Crystal	Symmetry	System	measured	Functional	Remark	Result
barium bismuth vanadium oxide Ba8Bi15VO48	P312	-	-	HSE06	-	computed band gap 2.59 eV
defect chalcopyrite In2HgTe4	I-4	(110) surface	-	the study of adsorption in HSE06+D4 (starting from r2SCAN's structures)	at this coverage	adsorption energy of H by HSE06+D4 0.71 eV
copper aluminum ditelluride	I-42d	-	band gap = 2.06 eV	an optimally tuned hybrid with spin-orbit coupling	-	computed band gap 2.20 eV
Sr-Ag-Zn compound Sr2AgZn	Amm2	V_Sr^0 center	-	r2SCAN	-	change of the net moment by a vacancy 0.19 μB
KAsO2NH	R-3	-	-	r2SCAN	-	energy of formation -1.07 eV per atom
nickel ruthenium sulfide NiRuS4	P21/c	-	-	r2SCAN	-	volume 15.1 Å³ per atom
VAu4	I4/m	-	-	r2SCAN	-	volume 17.1 Å³ per atom
V5Si	Cmmm	-	-	r2SCAN	-	volume 13.1 Å³ per atom
La-Mg-Ru compound LaMgRu	Cmce	-	-	r2SCAN	-	density 6.07 g/cm³; energy above competing phases -5 meV/atom; cohesive energy 4.22 eV/atom; states at Fermi level 0.67 per eV per atom
V-Pd compound VPd3	Pm-3m	(221) surface	-	r2SCAN	-	work function 4.49 eV
calcium manganese silicide CaMn4Si2	P42/mnm	-	-	r2SCAN	-	net moment 0.00 μB per atom
CaCd2As2	P-3m1	-	-	r2SCAN	-	energy of the cheapest swap of two unlike atoms 1.62 eV
In4ZnP4S	R3m	-	-	the study of doping limits (r2SCAN+rVV10, against HSE06's band edges)	-	n-type doping limit below the conduction-band bottom 0.19 eV; p-type doping limit above the valence-band top 0.27 eV
silver hafnium bromide Ag2HfBr6	R-3	-	-	the RPA on parting layers (on PBEsol's orbitals, with r2SCAN+D4's spacing and relaxation)	-	exfoliation energy by the RPA 11.4 meV/Å²
Nb-W compound NbW4	R-3m	(11-20) surface	-	r2SCAN	on (11−20), with the saddle 0.37 eV below the gas	barrier to splitting gaseous H2O in r2SCAN 0.00 eV
Zr4BN	R-3m	-	-	r2SCAN	-	density 6.17 g/cm³; energy above competing phases 150 meV/atom; cohesive energy 6.43 eV/atom; states at Fermi level 0.69 per eV per atom